First-principles data

At the r2SCAN+rVV10 level, the etch step (*O)2SiF2 + F(g) → (*O)SiF3 + *O• (F• breaking the Si-O back bond, from the Si side) on amorphous SiO2 film surface carrying 4.1 fluorine atoms per nm² (starting geometry around one Si atom: Si-F bonds of 1.56 and 1.58 Å, Si-O bonds of 1.60 and 1.61 Å, in a cell of 1.45 nm²) (remark: this method missed its lab check on barriers; one patch of a glass that a learned potential made; one site of one small amorphous model; semilocal DFT tends to lower or remove radicals' barriers; the saddle covers only a later part of the step; the surface is metastable, as it has a lower form) shows an activation barrier (from the start of the path) of 0.07 eV, a transition-state energy (relative to the separated reactants) of -0.44 eV and an overall barrier (largest rise from any state to a later one) of 0.07 eV.